Within the study of a defect (r2SCAN+rVV10, along one configuration coordinate), Ge-site vanadium in layered monoclinic germanium disulfide is found to have a defect luminescence FWHM at room temperature of 0.34 eV and a defect electron-phonon coupling strength (Huang-Rhys S) of 9.4.

Within the study of a defect (r2SCAN+rVV10, along one configuration coordinate), Cd-site Ag (Ag_{Cd}) in HgCd3S4 in P-43m is found to have a defect luminescence FWHM at room temperature of 0.27 eV and a defect electron-phonon coupling strength (Huang-Rhys S) of 7.6.